Simulation summary

r2SCAN+rVV10 predicts that ErSI [R-3m] has an enthalpy of formation of -2.04 eV/atom.